First-principles data

Crystal; Case; Method; Remark; Result
amorphous Si3N4 with 4.3 NH2 and 4.3 NH per nm²; "reaction N-H* + MoO2Cl2 → N-MoO2Cl* + HCl at a full inhibitor layer of pinacolborane (bound by HBpin + H* → BC6H12O2* + H2; 1.7 per nm²), 1.16 nm² cell"; r²SCAN+rVV10; "an unconfirmed saddle; one patch of a glass that a learned potential made; the slab has a lower form"; "transition-state Bader charge of the reacting N atom -2.02 e; transition-state Bader charge of the reacting H atom 0.41 e; transition-state Bader charge of the reacting Mo atom 2.53 e; transition-state Bader charge of the reacting Cl atom -0.46 e"
clean GaN(000-1)-2×2 with Ga adatoms; "reaction Ga(CH3)3(g) → Ga(CH3)2* + CH3* (dissociative adsorption; Ga(CH3)2 goes to the N rest atom and CH3 to the Ga adatom) at an adatom and the nearest rest atom (bare Ga and bare N), 1.05 nm² cell"; r²SCAN+rVV10; -; "transition-state Bader charge of the reacting N atom -1.64 e; transition-state Bader charge of the reacting C atom -0.53 e"
TiN(111), with a full layer of NH in the places of the next N; "etch step *Ti + *NH2 + HF(g) → *Ti-F + NH3(g) (HF turning NH2 into NH3; once the site has reacted with 1 HF), 0.93 nm² cell"; r²SCAN+rVV10; -; "transition-state Bader charge of the reacting N atom -1.44 e; transition-state Bader charge of the reacting F atom -0.78 e; transition-state Bader charge of the reacting H atom 0.69 e"
aminated monoclinic HfO2(001), with 3.8 bridging NH2 and 3.8 bridging OH per nm²; etch step *Hf + *NH2 + HF(g) + H2O(g) → *Hf-F + H2O(g) + NH3(g) (HF turning NH2 into NH3, with H2O as the proton's relay), 1.06 nm² cell; r²SCAN+rVV10; the surface is metastable, as it has a lower form; "transition-state Bader charge of the reacting N atom -1.37 e; transition-state Bader charge of the reacting F atom -0.78 e; transition-state Bader charge of the reacting O atom -1.19 e"
H-passivated AlN(0001) (2×2) surface with N adatoms; "reaction SiH4(g) + H* → SiH3* + H2(g) (exchange with a surface group; the molecule's H atom bonds to the surface group's H atom, and the rest of the molecule stays on the surface) at a surface N adatom, 1.00 nm² cell"; r²SCAN+rVV10; -; "transition-state Bader charge of the reacting N atom -2.26 e; transition-state Bader charge of the reacting Si atom 2.75 e"
α-cristobalite SiO2(101) with 4.9 NH2 per nm²; reaction N-H* + RuO4 → N-RuO3(OH)*, 1.63 nm² cell; r²SCAN+rVV10; "the slab has a lower form; the surface is metastable, as it has a lower form"; "transition-state Bader charge of the reacting N atom -1.57 e; transition-state Bader charge of the reacting H atom 0.59 e; transition-state Bader charge of the reacting Ru atom 2.36 e; transition-state Bader charge of the reacting O atom -0.88 e"